Calculations on the reaction Ge-H* + Ru(EtCp)2 → Ge-Ru(EtCp)* + EtCpH (Ru(EtCp)2 = bis(ethylcyclopentadienyl)ruthenium) on Si0.5Ge0.5(100) surface with each dimer's Si bearing OH and its Ge bearing H, on alternate sides of the dimer row (1.22 nm² cell) with r2SCAN+rVV10 (remark: crowded by its periodic images; one random arrangement of the alloy) yield a H–C separation at the saddle point for the bond that forms of 1.13 Å, a Ru–Ge separation at the saddle point for the bond that forms of 3.89 Å, a dTS(Ge–H) of the bond cleaved in the reaction of 2.71 Å and a lower bound on the magnitude of the imaginary vibrational frequency at the transition state of 370 cm^-1.